With rev-vdW-DF2, we obtain for TaNbS4 (Pc) (remark: doubtful: the cells may differ in a second way, such as a distortion that only some of them made, so their differences needn't come from the stated change) a N(E) within ~0.4 eV of EF of 0.677 states/eV per atom and an energy relative to the Pm ordering of 0.993 meV atom⁻¹.

Calculations on In5GaAl2Sb8 (Cm) (+2% biaxial strain in the (001) plane) with PBEsol yield a N(E) within ~0.4 eV of EF of 0.395 states/eV per atom and an avg. in-plane stress (+ = tension) of 1.149 GPa.

Calculations on VGa2O4 (Imma, #74) with PBEsol yield a N(E) within ~0.4 eV of EF of 0.192 states/eV per atom and a spin polarization near the Fermi level of 49.40 %.

Calculations on Sn2Cr3Te8 (C2/m, #12) with r²SCAN yield a N(E) within ~0.4 eV of EF of 0.386 states/eV per atom, a spin polarization near the Fermi level of 12.57 % and a largest local magnetic moment (spin contribution) of 3.245 μB.

With vdW-DF-cx, we obtain for TaSn2PtTe8 (P3m1, #156) a N(E) within ~0.4 eV of EF of 0.555 states/eV per atom.

With HSE06, we obtain for Cu2GeS3 (Cm) (Cm order) a N(E) within ~0.4 eV of EF of 0.153 states/eV per atom.

Calculations on Ta2WFe (P4/mmm, #123) (spins ferromagnetic) with PBEsol yield a N(E) within ~0.4 eV of EF of 0.725 states/eV per atom, a spin polarization near the Fermi level of 19.38 % and a largest local magnetic moment (spin contribution) of 0.948 μB.

Calculations on ordered Cd0.5Hg0.5Se (P4/mmm, #123) with HSE06 yield a N(E) within ~0.4 eV of EF of 0.279 states/eV per atom.

Calculations on Cr4Al11 (P-1, #2) with PBEsol+SOC yield a N(E) within ~0.4 eV of EF of 0.564 states/eV per atom, a largest local magnetic moment (spin contribution) of 1.585 μB and a maximum magnitude of the site-projected orbital moment of 0.005 μB.

With PBEsol, we obtain for BaSr3La2O6 (C2, #5) a N(E) within ~0.4 eV of EF of 0.258 states/eV per atom.

Calculations on Ti12HfIn3 (Imm2) (at 1.5 GPa) with PBEsol yield a N(E) within ~0.4 eV of EF of 1.202 states/eV per atom.

Calculations on TaNbW2Co8 (P3m1, #156) (-1.5% uniaxial strain along [1-100]) with HSE06 yield a N(E) within ~0.4 eV of EF of 0.691 states/eV per atom, a ΔE vs. the undeformed cell of 3.662 meV atom⁻¹ and a longitudinal stress in uniaxial tension (+) or compression (−) of -6.370 GPa.